DFT results

| formula | case | method | remark | ⁵⁷Fe hyperfine coupling constant A<sub>1</sub> (principal values A<sub>1</sub>, A<sub>2</sub>, A<sub>3</sub> in order of increasing magnitude) [MHz] | ⁵⁷Fe hyperfine principal value of intermediate magnitude [MHz] | largest-magnitude principal component of A(⁵⁷Fe) [MHz] | core contribution to A<sub>iso</sub>(⁵⁷Fe) [MHz] |
|---|---|---|---|---|---|---|---|
| α-quartz silicon dioxide | interstitial Fe (Fe<sub>i</sub>), charge +2, spin 2, about C1 symmetry, nucleus: Fe with 5 O at 2.00 to 2.31 Å, part of the defect and with the most spin | HSE06 | transition-metal guests' couplings missed their lab check; the orbital term is left out, and may be large | -5.20 | -19.0 | -25.9 | -31.5 |
| β-trisilicon tetranitride | Fe-for-Si substitution (FeSi), charge 0, spin 2, about Cs symmetry, nucleus: Fe with 4 N at 1.81 to 1.86 Å, part of the defect and with the most spin | HSE06 | transition-metal guests' couplings missed their lab check; the ground state is unsure; the orbital term is left out, and may be large | -8.75 | -12.2 | -21.2 | -28.6 |